Simulation summary

Formula	Symmetry	Functional	Result	experiment
rhombohedral Ca₂Pt₃O₈	R-3m, No. 166	DFT-r2SCAN	crystal density 7.67 g/cm³; ΔE vs. competing phases -19 meV atom⁻¹; E_coh 4.92 eV/atom	-
rhombohedral PbBi₂S₄	R-3m, No. 166	DFT-r2SCAN	crystal density 6.56 g/cm³; ΔE vs. competing phases 20 meV atom⁻¹; E_coh 3.22 eV/atom	PbBi2S4 (galenabismuthite, Pnma): density = 7.04 g/cm³ (298 K, specific gravity)
tetragonal Zr₂Zn	I4/mmm, No. 139	DFT-PBEsol	crystal density 6.97 g/cm³; DOS at EF 1.17 per eV per atom	-
rhombohedral LaOsH₆	R-3m, No. 166	DFT-r2SCAN	crystal density 7.10 g/cm³; ΔE vs. competing phases 207 meV atom⁻¹; E_coh 3.51 eV/atom; DOS at EF 0.15 per eV per atom	-
tetragonal Zr₂AuH₂	I4/mmm, No. 139	DFT-r2SCAN	crystal density 9.40 g/cm³; ΔE vs. competing phases 47 meV atom⁻¹; DOS at EF 0.58 per eV per atom	-
hexagonal Ru₃RhB₆	P-6m2, No. 187	DFT-r2SCAN	crystal density 8.31 g/cm³; ΔE vs. competing phases 43 meV atom⁻¹; E_coh 6.46 eV/atom; DOS at EF 0.33 per eV per atom	-
monoclinic RbAsSe₂	Cc, No. 9	r2SCAN+rVV10	crystal density 3.96 g/cm³; ΔE vs. competing phases 23 meV atom⁻¹; E_coh 3.02 eV/atom	-
hexagonal Mg₆CuPb₂	P-62m, No. 189	DFT-r2SCAN	crystal density 5.23 g/cm³; E_coh 2.30 eV/atom; DOS at EF 0.294 per eV per atom	-
hexagonal ScMo₂GaB₄	P-6m2, No. 187	DFT-r2SCAN	crystal density 6.67 g/cm³; ΔE vs. competing phases 65 meV atom⁻¹; E_coh 5.96 eV/atom; DOS at EF 0.28 per eV per atom	-
trigonal HfZr₂N₃	P-3m1, No. 164	DFT-r2SCAN	crystal density 9.38 g/cm³; ΔE vs. competing phases 31 meV atom⁻¹; DOS at EF 0.31 per eV per atom	-
rhombohedral PbBi₂HgTe₄	R-3m, No. 166	r2SCAN+rVV10	crystal density 7.93 g/cm³; ΔE vs. competing phases 41 meV atom⁻¹; E_coh 2.62 eV/atom	-
monoclinic Rb₃(NO₂)I₂	C2, No. 5	r2SCAN+rVV10	crystal density 3.35 g/cm³; ΔE vs. competing phases 16 meV atom⁻¹; E_coh 3.34 eV/atom	-